{"formula": "pseudomorphic Ti on Pt(111)", "xc": "RPBE", "remark": "the same calculation in r2SCAN+rVV10 missed its lab check on wetting", "layer 1 addition energy per atom, relative to the equilibrium bulk metal (negative: wets) [eV]": -0.51, "ΔE_f (ML 2) per atom vs. unstrained bulk metal [eV]": -0.11, "ΔE_f (ML 3) per atom vs. unstrained bulk metal [eV]": 0.15, "formation energy of the first monolayer per unit area, from the bulk metal and the bare substrate [J m-2]": -1.19, "energy released per atom on forming the first monolayer from free gas-phase atoms (positive if exothermic) [eV]": 5.33, "energy cost per atom of placing the first monolayer in the second layer, with the substrate's top layer above it [eV]": -1.51}
{"formula": "conversion of AlI* + H* to Al* + HI* over Al₃Ta(110) with Al termination", "xc": "harmonic transition-state theory on rev-vdW-DF2", "remark": "this method missed its lab check on barriers; probably too high; only an estimate, as no saddle converged", "base-10 logarithm of the per-site reverse rate constant in s⁻¹ at 300 °C and unit coverages": 13.1}
{"formula": "otherwise H-terminated 4H-SiC(0001̄) with bilayer steps", "case": "reaction C2H5* → H* + C2H4(g) (β-hydride elimination; the group's β H atom goes to the Si atom that bore the alkyl) at two neighbouring atoms of a step's edge (Si-C2H5 and Si-H), 2.62 nm² surface cell", "xc": "rev-vdW-DF2//r2SCAN+rVV10", "remark": "not checked against measurements", "reaction energy with products at infinite separation [eV]": 1.09, "ΔE(ads. products), pre-desorption reaction energy [eV]": 0.95, "E_des of the gaseous product [eV]": 0.14}
{"formula": "Si(100)-(2×1), with one F on each dimer atom", "case": "N atom (bonded to 2 C and Si, and to Si of the surface) of intact adsorbed SiMe3(NMe2), coverage 0.85 per nm²", "xc": "r2SCAN on r2SCAN+rVV10 geometries", "N Bader charge (ground state) [e]": -1.56, "atoms-in-molecules (AIM) charge on N with the core vacancy present and its charge counted [e]": -1.36, "gain in QTAIM electron population of the adsorbate due to the core hole (exaggerates the charge transfer)": 0.20}
{"formula": "HF₂⁻-induced Si–Si cleavage of Si(SiH₃)(OH)F-SiH₃ in water (cluster model for Si)", "case": "plus 3 explicit H2O, etchant conc. 1 M, proceeding associatively on a path other than the lowest found", "xc": "DLPNO-CCSD(T)/CBS//B3LYP-D4 plus ωB97M-V/SMD solvation", "remark": "this method missed its lab check", "effective activation Gibbs energy at 25 °C (maximum rise above the lowest preceding minimum, reactants included) [kJ mol⁻¹]": 58.9}
{"formula": "polar orthorhombic Hf₀.₅Zr₀.₅O₂ (space group 29) with cation-site Ca at 3.12% and compensating O vacancies on 1.56% of the O sublattice", "case": "(001) film with ε_xx = ε_yy = 0% in the film plane, one Zr₁₆Hf₁₅CaO₆₃ SQS supercell, homogeneous reversal via space group Pbcm, O atoms traversing the cation planes", "xc": "r2SCAN meta-GGA", "remark": "the same calculation in r2SCAN+rVV10 missed its lab check; real films switch at far lower fields", "intrinsic E_c from the steepest slope of the path (forward) [MV/cm]": 17.7, "backward-switching intrinsic E_c, from the steepest gradient of the energy–polarization path [MV/cm]": 17.7}
{"formula": "gas-phase dissociation Au(C2H4)⁻ (in loosely held pieces) → Au⁻ + C2H4", "xc": "ωB97M-V//ωB97X-D3(BJ)", "remark": "not checked against measurements; unsure, as CCSD(T) disagrees", "dissociation energy at 0 K [eV]": 0.18}
{"formula": "unsupported 8-cation-layer HfO₂ (110) slab cleaved from the monoclinic P21/c phase", "case": "clean slab", "xc": "one-shot HSE06 on r2SCAN+rVV10 orbitals and geometries", "remark": "not checked against measurements; the k-mesh can miss a band edge", "average bulk-based EA of the two surfaces [eV]": 1.17}
{"formula": "InGaZnO₄ (amorphous, quench rate = 270 K/ps)", "case": "O atom (neighbours Zn at 1.87 Å (which has 3 O), Ga at 1.94 Å (5 O), In at 2.18 Å (6 O), Ga at 2.20 Å (5 O); 2.79 Å from the defect) at an O vacancy (charge +2; the missing O was bonded to 1 Ga and 2 Zn; nearest metals Zn at 2.2 Å, Zn at 2.4 Å, Ga at 2.5 Å, Ga at 2.7 Å and Ga at 2.7 Å)", "xc": "r2SCAN meta-GGA", "remark": "not checked against measurements; a learned potential made the glass; includes a lasting rearrangement of the glass; without the cell's charged background, about 0.2 eV higher per unit of positive charge; with the core hole its sign may differ", "initial-state ΔBE(O 1s) vs. the O mean in the defect-free film [eV]": 0.49, "O 1s binding energy shift without final-state effects, relative to the same atom in the absence of the defect [eV]": 1.02}
{"formula": "amorphous SiO₂ with 4.1 OH/nm²", "case": "dimethylbis(methylcyclopentadienyl)hafnium adsorbed on a full inhibitor layer of (dimethylamino)trimethylsilane (bound by SiMe3(NMe2) + H* → SiC3H9* + C2H7N; 2.8 per nm²), 10 Pa gas pressure, 1.45 nm² cell", "xc": "transition-state theory on HSE06-D3(BJ)//r2SCAN+rVV10", "remark": "not checked against measurements; one patch of a glass that a learned potential made; the slab has a lower form; with estimated vibrations", "log10 θ_eq of the intact molecule at 250 °C, neglecting reactions": -8.4}
{"formula": "titanium monosilicide (TiSi)", "sg": "Pnma", "case": "freestanding nanowire (growth direction [010], diameter 0.85 nm), 14-atom Ti₇Si₇ repeat unit", "xc": "r2SCAN meta-GGA", "remark": "not checked against measurements; magnetic here, unlike the bulk, perhaps spuriously", "excess energy with respect to bulk at 0 K [eV/atom]": 1.038, "effective surface energy γ_eff at 0 K (excess energy per nominal area) [J m-2]": 2.40}
{"formula": "(111)-oriented SrTiO₃/CaTiO₃ perovskite superlattice", "case": "1/3 cation-layer stacking, stress-free", "xc": "HSE06 on r2SCAN+rVV10 geometries", "remark": "not checked against measurements", "energy with respect to 0.25 SrTiO₃ + 0.75 CaTiO₃ in their perovskite phases [meV per formula unit]": 51.9}
{"formula": "isolated slab with 6 metal-atom layers built from bulk P42/nmc Hf₀.₅Zr₀.₅O₂ in the (110) orientation", "case": "cations ordered in alternating Hf and Zr planes, 4 H₂O added to each face of the 26 Å² surface cell, Miller indices for a 3.6 × 3.6 × 5.2 Å cell", "xc": "PBEsol on r2SCAN+rVV10 geometries", "remark": "the same calculation in r2SCAN+rVV10 missed its lab check", "surface energy γ (mean of both faces, relative to the crystal and free H2O at 0 K) [J m-2]": -1.19, "total-energy change on adsorption per H₂O added to the pristine slab (negative if stabilizing) [eV]": -1.249}
{"formula": "amorphous Si3N4 with 4.3 NH2 and 4.3 NH per nm²", "case": "reaction NH2* + APTES → C9H22NO3Si* + NH3 (APTES = (3-aminopropyl)triethoxysilane), 1.16 nm² cell, gas at 10 Pa", "xc": "transition-state theory on rev-vdW-DF2//r2SCAN+rVV10", "remark": "this method missed its lab check on sticking probabilities; crowded by its periodic images; its edge-sharing tetrahedra may be unusually reactive; one patch of a glass that a learned potential made; the slab has a lower form; with estimated vibrations", "log k (base 10, k in s⁻¹) for the surface reaction from the adsorbed state at 250 °C": -0.8}
{"formula": "w-ZnS:Mg with Mg at 8.33% of cation sites", "case": "unstressed, disorder represented by a single Zn₄₄Mg₄S₄₈ quasirandom cell", "xc": "DFT-LDA", "remark": "not checked against measurements", "static dielectric constant in the c-plane, strain-clamped": 8.34, "c-axis static dielectric constant, strain-clamped": 8.84, "high-frequency dielectric constant perpendicular to the c axis": 5.90, "optical dielectric constant along the c-axis": 6.03}
{"formula": "a-In–Ga–Zn–O with cation ratio In:Ga:Zn = 3:2:1", "case": "O atom (bonded to 1 In, 2 Ga and 1 Zn at 1.95 to 2.31 Å), quenched, defect-free, sample ID 2", "xc": "r2SCAN meta-GGA", "remark": "such values missed their lab check; a learned potential made the glass", "¹⁷O quadrupolar coupling constant C_Q [MHz]": 3.16, "η (EFG)": 0.59}
{"formula": "monoclinic ZrO2", "sg": "P21/c", "case": "interstitial H next to interstitial H, charge -1, spin 1/2, about C1 symmetry, nucleus: Zr with 7 O at 2.05 to 2.28 Å, 5.72 Å from the atom with the most spin", "xc": "HSE06 hybrid DFT", "remark": "hardly checked against measurements for such a metal; this charge is never the stable one; much of the isotropic part may be the PAW potential's error; the isotropic part is numerically unsure by about 3 MHz; the orbital term is left out, and may be large; the isotropic part lacks core polarization", "⁹¹Zr isotropic hyperfine coupling constant [MHz]": -5.72}
{"formula": "copper (Cu)", "sg": "Fm3̄m", "case": "open ledge with line direction [112̄] on the (111)-oriented surface, unreconstructed monatomic step, vicinal (465) surface, terrace width 12.6 Å, Cu atom with coordination number 6 (cutoff 3.03 Å)", "xc": "DFT (PBEsol)", "atomic shift from the bulk-truncated position perpendicular to the vicinal plane (positive toward the vacuum) [Å]": -0.14, "average bond length change relative to bulk [%]": -2.8, "centre of the occupied d band (ε_d − E_F) [eV]": -2.33}
{"formula": "Al-doped rutile TiO₂ with 2 Al replacing Ti and 1 O vacancy per 16 formula units", "case": "single-domain (101) thin film coherent with MoO₂, at 0 K and constant strain, energetically preferred among sampled configurations, P1 structure, axes of the rutile parent cell", "xc": "DFT (PBEsol)", "remark": "the same calculation in r2SCAN+rVV10 missed its lab check; the rutile cell can't hold a distortion that may lower it; for one orientation of the dopants; seems to include a switch that may be irreversible; the cell is polar, so this may be a frozen ferroelectric's response; r2SCAN+rVV10 missed a lab check of how strain shifts anatase's soft mode; undoped rutile TiO2 comes out much too soft", "induced out-of-plane polarisation at a field of 1 MV/cm, in the softer sense [μC/cm²]": 21.00, "out-of-plane energy storage density at 1 MV/cm (softer polarity) [J/cm³]": 7.48}
{"formula": "a-Si₂N₂O with NH₂, OH and NH surface densities of 1.7, 3.4 and 3.4 nm⁻²", "case": "reaction N-H* + RuO4 → N-RuO3(OH)*, 1.18 nm² supercell", "xc": "r2SCAN+rVV10", "remark": "its edge-sharing tetrahedra may be unusually reactive; one patch of a glass that a learned potential made; the slab has a lower form", "length of the new H-O bond in the product [Å]": 0.98, "length of the new Ru-N bond in the product [Å]": 1.97}
{"formula": "Kr–Nb pair (neutral atoms, isolated)", "case": "lowest electronic state found, relative to the separated-atom limit", "xc": "scalar-relativistic CCSD(T)", "remark": "not checked against measurements", "pair potential V(r) at r = 2.6 Å [eV]": 0.125, "pair potential V(r) at r = 2.8 Å [eV]": -0.013}
{"formula": "zinc-blende InP", "sg": "F-43m", "case": "Rh on In's site", "xc": "HSE06 hybrid DFT", "lowest thermodynamically stable charge state [e]": -1}
{"formula": "amorphous WO₃ with an OH density of 4.1 nm⁻², as a model of native W oxide", "case": "reaction Hf(MeCp)2Me2 → Hf(MeCp)2Me* + Me* (Hf(MeCp)2Me2 = dimethylbis(methylcyclopentadienyl)hafnium), 1.46 nm² supercell", "xc": "r2SCAN+rVV10", "remark": "not checked against measurements; one patch of a glass that a learned potential made", "ΔE_rxn (separated reactants → adsorbed products) [eV]": -1.40}
{"formula": "LaAuCd", "sg": "P6̄2m", "case": "r²SCAN geometry", "xc": "PBEsol + Boltzmann transport with a constant mean free path", "remark": "the same calculation in r2SCAN missed its lab check; a component's sign depends on the scattering that is assumed", "ordinary R_H at 295 K (H ∥ a, low-field limit, negative if electron-like) [×10⁻¹⁰ m³/C]": -0.136, "ordinary Hall coefficient R_0 in the low-field limit (T = 295 K, H ∥ c, negative for electrons) [×10⁻¹⁰ m³/C]": 2.19, "ordinary Hall effect (OHE) coefficient averaged over orientations at 295 K (weak field, negative for electrons) [×10⁻¹⁰ m³/C]": 0.640}
{"formula": "oxidation of the Si–H bond in the silicon cluster model Si(SiH₃)(OH)₂–H by peracetic acid in water", "case": "with 3 extra explicit solvent waters and 1 molar etchant, an alternative (concerted oxidation) to the lowest-lying pathway found", "xc": "r2SCAN-D4/SMD//B3LYP-D4", "remark": "this method missed its lab check", "effective activation Gibbs energy at 25 °C (maximum rise above the lowest preceding minimum, reactants included) [kJ mol⁻¹]": 55.1}
{"formula": "GaAl₇N₈", "sg": "Cm", "case": "yttrium substitutional on gallium, ordered alloy, chemical potentials referenced to the elemental phases", "xc": "r2SCAN with HSE06 band edges", "remark": "not checked against measurements", "formation energy with the Fermi level at midgap [eV]": -0.36, "energetically most favorable charge state, Fermi level halfway between VBM and CBM [e]": 0.00}
{"formula": "GeO2 on Ge(001) (model 2)", "case": "Ge atom (bonded to 1 O at 1.77 Å and 3 Ge at 2.42 to 2.46 Å; 1.6 Å into the Ge from the interface) in a stack", "xc": "r2SCAN ΔSCF on HSE06 geometries", "remark": "atoms' shifts narrowly missed their lab check; one small model of the interface", "Ge 2p CLS vs. mean BE inside the Ge [eV]": 0.57}
{"formula": "AlN(101̄0) with 1 ML NH₂ atop surface Al and 1 ML H atop surface N (one per site)", "case": "band of the bend of NH bonded to three Al (the 3rd highest in wavenumber of 3 such; 2 modes per cell) at the reacting site after the step N-H* + HfCl4 → N-HfCl3* + HCl, cell area 0.9 nm²", "xc": "HSE06-D3(BJ)", "remark": "not checked against measurements; the product may have lower forms", "surface-normal component of the infrared intensity per cell [km/mol]": 6.4}
{"formula": "dissociative attachment of an electron to an isolated Te(SH) molecule yielding SH⁻ and atomic Te", "xc": "PBE0-D3(BJ)//ωB97X-D3(BJ)", "remark": "not checked against measurements", "thermochemical threshold at 0 K [eV]": 0.20}
{"formula": "bare Ru(0001)", "case": "F atom (in F5Mo; bonded to Mo, and to Ru of the surface; F-Mo 1.98 Å, F-surface Ru 2.17 Å; one of 2 alike) of the adsorbed product of the step MoF6 → MoF5* + F*, coverage 0.99 per nm²", "xc": "r2SCAN+rVV10", "remark": "the product may have lower forms", "z − z(top heavy atom of the adsorbate-free surface) [Å]": 2.2}
{"formula": "Y-doped tetragonal (P42/nmc) Hf₀.₅Zr₀.₅O₂ with Y on 12.5% of cation sites and compensating vacancies on 3.12% of O sites", "case": "unstressed, disorder represented by a single Hf₁₄Zr₁₄Y₄O₆₂ quasirandom cell", "xc": "r2SCAN+rVV10", "remark": "not checked against measurements", "theoretical electronic band gap (counting any defect levels) [eV]": 4.51}
{"formula": "clean InN(10-10)", "case": "reaction Ga (adatom) + In (top layer) → Ga (top layer) + In (adatom) (an adatom's exchange into the top layer), 1.61 nm² cell", "xc": "transition-state theory on HSE06-D3(BJ)//r2SCAN+rVV10", "remark": "not checked against measurements; its electronic state is in doubt", "log10[k(400 °C)/s⁻¹]": 3.5, "log10[k(550 °C)/s⁻¹]": 5.0, "log10[k(700 °C)/s⁻¹]": 6.1}